First-principles data

We ran r2SCAN on Br6 Li2 Na1 P1 (space group R-3) and found that its calculated smallest direct gap is 3.110 eV.